Simulation summary

At the DFT (PBEsol) level, YAgS$_2$ [P$\bar{4}$2$_1$m, No. 113] shows a formation energy of -1.39 eV per atom. At the r2SCAN+D3(BJ) level, an ultrathin sheet of ZrSn$_4$S$_{10}$ [C2/m, No. 12] (thickness 1 layer) shows a formation energy of -0.76 eV per atom. At the optPBE-vdW level, SnSbTe3 [P21/m] (remark: doubtful: it includes the strain energy of another functional's geometry) shows a formation energy of -0.15 eV per atom. According to hybrid DFT (HSE06), ordered MgSe$_{0.5}$Te$_{0.5}$ [R3m, No. 160] has a formation energy of -1.20 eV per atom. According to vdW-DF2, Y$_3$Ru$_2$Ni [P4/mmm, No. 123] (remark: doubtful: it includes the strain energy of another functional's geometry) has a formation energy of -0.50 eV per atom. According to DFT (r2SCAN), CaCuAs [I4$_1$md, No. 109] has a formation energy of -0.88 eV per atom. At the hybrid DFT (HSE06) level, c-indium oxide (remark: doubtful: it includes the strain energy of another functional's geometry) shows a formation energy of -1.68 eV per atom. Measurements on In2O3 (Ia-3) find a formation enthalpy of -221.3 kcal/mol (298 K). At the HSE06+D3(BJ) level, an ultrathin sheet of TiSnTaS$_6$ [Cm, No. 8] (thickness 1 layer) (remark: doubtful: it includes the strain energy of another functional's geometry) shows a formation energy of -0.97 eV per atom. At the DFT (PBEsol) level, Cd$_2$SiF$_8$ [C2/m, No. 12] shows a formation energy of -2.60 eV per atom. At the hybrid DFT (HSE06) level, Li$_2$MnBr$_2$Cl$_2$ [Pmm2, No. 25] shows a formation energy of -1.68 eV per atom. According to DFT (r2SCAN), ordered Mg$_{0.2}$Zn$_{0.8}$Se$_{0.8}$Te$_{0.2}$ [Imm2, No. 44] has a formation energy of -0.90 eV per atom. At the hybrid DFT (HSE06) level, Pb$_2$CdSnTe$_4$ [P4mm, No. 99] (remark: doubtful: it includes the strain energy of another functional's geometry) shows a formation energy of -0.38 eV per atom. According to DFT (PBEsol), Na$_5$HClF$_3$ [Cm, No. 8] has a formation energy of -1.99 eV per atom. According to DFT (PBEsol), Nb$_3$V$_3$CoRh [R3, No. 146] has a formation energy of -0.18 eV per atom. At the mBEEF level, Au4Si [C2221] (remark: doubtful: it includes the strain energy of another functional's geometry) shows a formation energy of -0.10 eV per atom. At the N12 level, TiCl$_2$I [Cmcm, No. 63] (remark: doubtful: it includes the strain energy of another functional's geometry) shows a formation energy of -1.28 eV per atom. At the DFT (PBEsol) level, AuInTe$_2$ [P2$_1$, No. 4] shows a formation energy of -0.13 eV per atom. According to DFT (r2SCAN), Be$_2$Zn$_2$CdSSe$_4$ [Imm2, No. 44] has a formation energy of -0.85 eV per atom. According to DFT (PBEsol), IrAgAuZn6 [Cm] has a formation energy of -0.18 eV per atom. At the DFT (r2SCAN) level, Pb3SnSe4 [Cmmm] shows a formation energy of -0.61 eV per atom. According to PET-OMat-S (machine-learned potential), Mg$_2$RhAl$_3$ [P6$_3$/mmc, No. 194] has a formation energy of -0.44 eV per atom. At the r2SCAN+D3(BJ) level, Ta$_2$W$_3$S$_{10}$ [Cm, No. 8] shows a formation energy of -1.11 eV per atom. According to hybrid DFT (HSE06), Cs2SnBrCl3I2 [Fmm2] has a formation energy of -1.40 eV per atom. At the PET-MAD-S 1.6 (machine-learned potential) level, La3Pd2Ge4 [C2/m] shows a formation energy of -1.00 eV per atom. At the DFT (r2SCAN) level, V3PO7 [R3m] shows a formation energy of -2.58 eV per atom. According to DFT-LDA, a sheet of As2O3 [P21] (1 layer) (remark: doubtful: it includes the strain energy of another functional's geometry) has a formation energy of -1.39 eV per atom. According to optPBE-vdW, Y$_8$O$_3$N [C222, No. 21] (remark: doubtful: it includes the strain energy of another functional's geometry) has a formation energy of -1.85 eV per atom. According to PET-MAD-S 1.6 (machine-learned potential), ordered Sr$_{0.5}$Ca$_{0.5}$IrIn$_4$ [Pmm2, No. 25] has a formation energy of -0.48 eV per atom. At the BLYP level, Mg2PdAl [P63/mmc] (remark: doubtful: it includes the strain energy of another functional's geometry) shows a formation energy of -0.58 eV per atom. At the DFT (PBEsol) level, Zr4VCN4 [I4mm] shows a formation energy of -1.53 eV per atom. According to MACE-MPA-0 (machine-learned potential), Nb$_{10}$SeO$_3$ [Amm2, No. 38] (remark: doubtful: it includes the strain energy of another functional's geometry) has a formation energy of -0.79 eV per atom. According to r2SCAN+rVV10, Hf$_2$PtSe$_4$Te$_2$ [Cm, No. 8] has a formation energy of -0.98 eV per atom.